Calculated properties

Q: What does r2SCAN+rVV10 give for a lone Sb ad-atom on Mo(211) (remark: not checked against measurements; the slab's magnetism may be an artefact)?
A: The adsorption energy relative to the free atom (negative = bound) is -5.331 eV.

Q: What does PBEsol at r2SCAN's lattice give for the phosphorus-vacancy pair (P(Te)–V(Te)) in zinc-blende CdTe in #216 (charge +1, Cs symmetry, local vibrational mode: the 2nd highest of 4 found about its light atoms)?
A: The vibrational wavenumber in the harmonic approximation using a cell with 64 sites and a single k point is 300 cm⁻¹.